First-principles data

r2SCAN+rVV10//rev-vdW-DF2 predicts that bond cleavage in CH3OH* to yield CH2OH* and H* on Ir(211) with an acetylacetonate adlayer of 1.6 ligands nm⁻² (1.82 nm² cell, acac: acetylacetonate) (remark: not checked against measurements; the layer has a lower arrangement that the search missed; the search may have missed a lower arrangement of the layer) has a reaction energy at infinite separation of the adsorbed species of -0.66 eV.